- CsNa₂AgO₂ in I4/mmm: MACE-MPA-0 (machine-learned potential) average volume per atom 20 Å^3/atom
- MgTl2HfTe4 in P42/mcm: DFT-LDA (remark: doubtful: it includes the strain energy of another functional's geometry) ΔE relative to the I4̄2m configuration 69.62 meV/atom
- MgCdSc₃Ag in I4/mmm, +1% isotropic strain within the (110) plane: r2SCAN meta-GGA length of lattice vector a 4.913 Å, cell parameter along the c axis 21.59 Å, ρ 4.836 g cm⁻³, mean NN distance 3.015 Å, d_min(Sc–first shell) 2.970 Å, maximum distance from Sc to its first-shell neighbors 3.728 Å
- M'-YTaO₄ in P2/c, under +1.2% shear between [100] and [010]: HSE06+BSE lowest direct exciton binding energy 1.113 eV, E_X (lowest bright state) 5.499 eV, refractive index at 589 nm including excitonic effects 2.183
- C₄₀H₄₂ in P1̄, external pressure of 1 GPa: HSE06+D3(BJ) (remark: doubtful) hole eff. mass (directional harmonic avg.) 2.850 mₑ
- SnHg2Zn3Se6 in C2: r2SCAN meta-GGA average volume per atom 22 Å^3/atom
- C₄H₁₀N₂O₄ in P2₁2₁2₁, -0.5% isotropic strain within the (001) plane: r2SCAN+D3(BJ)-ATM average electron effective mass 3.18 mₑ
- CrRuFe₂ in P4/mmm, +1.6% strain applied along the [110] axis: BEEF-vdW (remark: doubtful) magnetic moment 0.6 μB/atom